## Ir6SnGe in P4_2/mcm
MS1 results
remark: doubtful: it includes the strain energy of another functional's geometry
ΔE relative to the I-42m configuration: 14.93 meV per atom

## Ag3AlS4 in Pc
PBEsol+D3 results
remark: doubtful: it includes the strain energy of another functional's geometry
ΔE relative to the I-42m configuration: 8.269 meV per atom

## YLu3Cu4C4 in Amm2
r2SCAN+D3(BJ) results
ΔE relative to the I-42m configuration: 0.028 meV per atom

## MgHg3Se4 in Pc
DFT-r2SCAN results
ΔE relative to the I-42m configuration: -0.993 meV per atom

## Cu3SbSe4 in Amm2
BLYP results
remark: doubtful: it includes the strain energy of another functional's geometry
ΔE relative to the I-42m configuration: 59.69 meV per atom

## Cd3HgTe4 in Pc
DFT-PBEsol results
ΔE relative to the I-42m configuration: -0.416 meV per atom

## Cu2HgSnTe4 in Ama2
DFT-PBEsol results
ΔE relative to the I-42m configuration: 11.69 meV per atom

## NaHg2GaS4 in Ama2
BEEF-vdW results
remark: doubtful: it includes the strain energy of another functional's geometry
ΔE relative to the I-42m configuration: 27.71 meV per atom

## Cs4SrCaMg2Bi4 in Ama2
sX-LDA results
remark: doubtful: it includes the strain energy of another functional's geometry
ΔE relative to the I-42m configuration: 1.966 meV per atom

## LiNaAl2Se4 in Amm2
PET-OMAD-S (machine-learned potential) results
ΔE relative to the I-42m configuration: 7.276 meV per atom

## Hg2SeTe in C2
Stillinger-Weber (force field) results
ΔE relative to the I-42m configuration: -0.167 meV per atom

## silver zinc tin sulfide in Ama2
DFT-r2SCAN results
remark: doubtful: it includes the strain energy of another functional's geometry
ΔE relative to the I-42m configuration: 13.16 meV per atom

## Cu2ZnGeSe4 in Ama2
DFT-PBEsol results
ΔE relative to the I-42m configuration: -0.145 meV per atom

## Cu2CdGeSe4 in C2
DFT-r2SCAN results
ΔE relative to the I-42m configuration: 13.82 meV per atom

## NaLi2MoO4 in I-4
RPA@r2SCAN results
ΔE relative to the I-42m configuration: 35.87 meV per atom

## Ga4SnSb2Te in Fmm2, ordered Fmm2 structure
mBEEF results
remark: doubtful: it includes the strain energy of another functional's geometry
ΔE relative to the I-42m configuration: 16.86 meV per atom

## Ag3BiSe4 in Amm2
DFT-HSE06 results
remark: doubtful: it includes the strain energy of another functional's geometry
ΔE relative to the I-42m configuration: 31.34 meV per atom

## Ag2CdSnSe4 in Ama2
DFT-HSE06 results
remark: doubtful: it includes the strain energy of another functional's geometry
ΔE relative to the I-42m configuration: 110.3 meV per atom

## Cu2ZnGeTe4 in Ama2
BLYP results
remark: doubtful: it includes the strain energy of another functional's geometry
ΔE relative to the I-42m configuration: 0.072 meV per atom

## MgCd3Te4 in Pc
PET-OMat-S (machine-learned potential) results
ΔE relative to the I-42m configuration: 0.316 meV per atom

## HfTi2Pt4Sb4 in Aem2
DFT-HSE06 results
ΔE relative to the I-42m configuration: -4.316 meV per atom

## Cu3AsS4 in Amm2
PET-OMat-S (machine-learned potential) results
ΔE relative to the I-42m configuration: 69.57 meV per atom

## Cu3SbTe4 in Fmm2, ordered I-4 structure
DFT-HSE06 results
remark: doubtful: it includes the strain energy of another functional's geometry
ΔE relative to the I-42m configuration: -0.057 meV per atom

## Na2InGaTe4 in Pmm2
DFT-HSE06 results
ΔE relative to the I-42m configuration: 4.542 meV per atom